DFT results

SrPdAgSi$_{2}$ (space group I$\bar{4}$m2), substitutional barium impurity at the strontium site, on 1 of 5 sublattice sites / DFT (r2SCAN) / density of states N(E) averaged over approximately E$_{F}$ ± 0.4 eV: 0.413 states/eV per atom